Computed values

At the PBEsol level, LiBaF3 [Pm-3m] (+4.5% shear strain between [110] and [001]) shows a mean nearest-neighbour distance of 2.133 Å, a min. F–1NN distance of 1.978 Å and a longest F–neighbour distance in the first coordination sphere of 1.978 Å.
At the r²SCAN level, an ultrathin sheet of Sn₂ZrPtS₄Se₄ (in-plane uniaxial ε = +3%, ⊥ shortest lattice translation, other dimensions kept constant) shows a mean nearest-neighbour distance of 2.545 Å, a thickness t measured between outermost atomic centres of 3.238 Å, a min. Se–1NN distance of 2.537 Å and a longest Se–neighbour distance in the first coordination sphere of 2.724 Å.
At the PBEsol level, Al7P3Sb4 [R3m] (on the lattice of Ga7P3Sb4) shows a mean nearest-neighbour distance of 2.472 Å and an average Al-site bond length (4 nearest neighbors) of 2.531 Å.
According to PBE, an ultrathin sheet of WMoS₂Se₂ (biaxially strained in plane by +1.6%) has a mean nearest-neighbour distance of 2.465 Å, a thickness t measured between outermost atomic centres of 3.414 Å, a min. Se–1NN distance of 2.547 Å and a longest Se–neighbour distance in the first coordination sphere of 2.575 Å.
According to PBEsol, an ultrathin sheet of BiInSb₂Te₆ (biaxially strained in plane by +1.2%) has a mean nearest-neighbour distance of 2.985 Å, a thickness t measured between outermost atomic centres of 7.242 Å, a min. Bi–1NN distance of 2.992 Å and a longest Bi–neighbour distance in the first coordination sphere of 3.236 Å.
At the PBE level, rutile-type ferrous fluoride (uniaxial ε_[001] = +1%, ε_⊥ = 0) shows a mean nearest-neighbour distance of 1.998 Å, a min. Fe–1NN distance of 1.998 Å and a longest Fe–neighbour distance in the first coordination sphere of 2.160 Å.
At the PBEsol level, Co2Pt2GaGe [P-6m2] (on the lattice of Co2Pt2SiGe) shows a mean nearest-neighbour distance of 2.466 Å and an average Ga-site bond length (11 nearest neighbors) of 2.616 Å.
At the PBEsol level, Rb2PtH4 [I4/mmm] (on the lattice of K2PtH4) shows a mean nearest-neighbour distance of 1.974 Å and an average Rb-site bond length (8 nearest neighbors) of 2.795 Å.
At the PBEsol level, Cd₅SeTe₄ [R3m] (+1.6% biaxial strain parallel to (0001), zero out-of-plane strain) shows a mean nearest-neighbour distance of 2.786 Å, a min. Te–1NN distance of 2.826 Å and a longest Te–neighbour distance in the first coordination sphere of 2.837 Å.
At the r²SCAN level, a sheet of CrMoO6 (+0.5% biaxial strain in its plane) shows a mean nearest-neighbour distance of 1.703 Å, a thickness t measured between outermost atomic centres of 6.005 Å, a min. Cr–1NN distance of 1.578 Å and a longest Cr–neighbour distance in the first coordination sphere of 1.598 Å.
According to PBEsol, InBi₂Ga₃N₆ [P31m] (in the Y₂InGa₃N₆ lattice) has a mean nearest-neighbour distance of 1.995 Å and an average Bi-site bond length (4 nearest neighbors) of 2.296 Å.
According to PBEsol, SnSiO₄ [P2] (+2.4% biaxial strain parallel to (010), zero out-of-plane strain) has a mean nearest-neighbour distance of 1.721 Å, a min. Si–1NN distance of 1.628 Å and a longest Si–neighbour distance in the first coordination sphere of 1.652 Å.